First-principles data

r2SCAN run on tetragonal strontium zirconium titanium oxide Sr₃ZrTi₂O₉ (space group P4/mmm), +2% equibiaxial strain in (110), other strain components zero finished: strain energy per atom = 12.27 meV atom⁻¹, mean in-plane stress (negative in compression) = 7.712 GPa
SevenNet-l3i5 (machine-learned potential) run on rhombohedral magnesium aluminum sulfide Mg₃Al₂S₆ (space group R3) finished: formation energy from the elements = -1.25 eV/atom
MACE-MPA-0 (machine-learned potential) run on ScInAl2O6 (space group R3) finished: lowest Γ-point phonon frequency excluding acoustic modes (imaginary reported as negative) = 166.3 1/cm
LDA run on orthorhombic In₃AlN₃As (space group Pmmm) finished: mean atomic volume = 14.3 Å³ per atom
PBEsol run on pyrophanite (MnTiO₃) (space group R3̄) finished: lattice parameter a = 5.078 Å, cell length c = 14.09 Å, mass per unit volume = 4.775 g/cm3, mean nearest-neighbour (NN) spacing = 1.921 Å, minimum first-shell distance around Ti = 1.887 Å, longest Ti–neighbour distance in the first coordination sphere = 2.084 Å; vs measured: a = 5.137 Å (ilmenite, 298 K), density 4.54 g/cm³ (pyrophanite, specific gravity of mineral)
PBE run on Na2TaNbO6 (space group Amm2), +2.4% uniaxial strain along [010], other dimensions held finished: mean nearest-neighbour (NN) spacing = 2.033 Å, minimum first-shell distance around Ta = 1.929 Å, longest Ta–neighbour distance in the first coordination sphere = 2.128 Å
PET-OMAD-S (machine-learned potential) run on tetragonal Al₂PAs (space group P4̄m2) finished: elastic constant C44 = 50.35 GPa, Poisson's ratio from the Hill-averaged bulk and shear moduli = 0.283, empirically predicted hardness H_V = 5.816 GPa, longitudinal wave velocity of the polycrystalline aggregate = 6.444 km s⁻¹, v_t (polycrystal) = 3.543 km s⁻¹, Debye temperature (elastic) = 422.0 K
LAK run on rhombohedral lanthanum yttrium aluminum oxide LaYAl₂O₆ (space group R32) finished: mean atomic volume = 10.8 Å³ per atom
r2SCAN run on rhombohedral InAlPSb (space group R3m) finished: electronic DOS in a window of about ±0.2 eV centered on the Fermi energy = 0.019 states/eV per atom
PBEsol run on hexagonal Ta₂Nb₂MoRuN₆ (space group P6̄) finished: formation energy from the elements = -0.75 eV/atom
LDA run on monoclinic lanthanum yttrium oxide La₃YO₆ (space group Cm) finished: mean atomic volume = 14.9 Å³ per atom
r2SCAN run on orthorhombic yttrium scandium indium nitride YScInN₃ (space group Imm2) finished: mass per unit volume = 6.228 g/cm3, mean nearest-neighbour (NN) spacing = 2.298 Å, lattice parameter a = 3.322 Å, unit-cell edge length b = 4.723 Å, cell length c = 9.879 Å, mean distance between the indium site and the 6 closest atoms = 2.366 Å
PBE run on monoclinic HgNCl (space group P2₁/c), pressure: 4 GPa finished: reciprocal of the direction-averaged inverse hole effective mass = 0.531 m_e
SevenNet-0 (machine-learned potential) run on monoclinic chromium titanium sulfide Cr₂TiS₄ (space group C2/m) finished: mean atomic volume = 17.0 Å³ per atom
PBEsol run on tetragonal Mn-Pt-Ni compound Mn₂PtNi₅ (space group P4/mmm), -3% uniaxial strain parallel to [100] finished: magnetic moment per atom = 1.15 Bohr magnetons per atom
optB88-vdW run on half-Heusler HfNiSn (space group F4̄3m), -4.5% axial strain along [111] at fixed cross-section finished: lowest Γ-point phonon frequency excluding acoustic modes (imaginary reported as negative) = 172.3 1/cm